Simulation summary

- non-crystalline InGaZnO4, Zn atom (bonded to 5 O; to 4 O without the defect; 3.78 Å from the defect) at interstitial H (charge -1; as a hydroxyl; nearest metals Zn at 2.3 Å, Ga at 2.4 Å, Zn at 2.6 Å, Ga at 2.7 Å and Zn at 2.7 Å): DFT-r2SCAN (remark: not checked against measurements; a learned potential made the glass; the structure isn't a minimum in HSE06; it may ionize in a larger cell; metals trap two of the electrons, and in HSE06 such forms are almost never as stable as charge +1; includes a lasting rearrangement of the glass; without the cell's charged background, about 0.2 eV higher per unit of positive charge; with the core hole its sign may differ) initial-state Zn 1s core-level binding energy shift relative to the Zn average in the defect-free film 0.13 eV, initial-state zinc 1s core-electron binding energy minus that of the same atom without the defect 0.17 eV
- a-In–Ga–Zn–O with cation ratio In:Ga:Zn = 1:1:2, Zn atom (bonded to 3 O; to 4 O without the defect; 2.50 Å from the defect) at an O vacancy holding one H (charge +1; as H on metal; the missing O was bonded to 1 Ga and 2 Zn; nearest metals Ga at 1.8 Å, Zn at 2.0 Å, Zn at 2.5 Å, Zn at 3.5 Å and Zn at 3.7 Å): DFT-r2SCAN (remark: not checked against measurements; a learned potential made the glass; without the cell's charged background, about 0.2 eV higher per unit of positive charge; with the core hole its sign may differ) initial-state Zn 1s core-level binding energy shift relative to the Zn average in the defect-free film 0.62 eV, initial-state zinc 1s core-electron binding energy minus that of the same atom without the defect 1.17 eV
- amorphous In-Zn-O with In:Zn = 1:3, Zn atom (bonded to 4 O; 3.31 Å from the defect) at an O vacancy (charge 0; the missing O was bonded to 2 In and 2 Zn; nearest metals In at 1.4 Å, Zn at 2.1 Å, In at 2.7 Å, Zn at 3.2 Å and Zn at 3.3 Å): DFT-r2SCAN (remark: not checked against measurements; a learned potential made the glass; includes a lasting rearrangement of the glass; with the core hole its sign may differ) initial-state Zn 1s core-level binding energy shift relative to the Zn average in the defect-free film 0.16 eV, initial-state zinc 1s core-electron binding energy minus that of the same atom without the defect 0.01 eV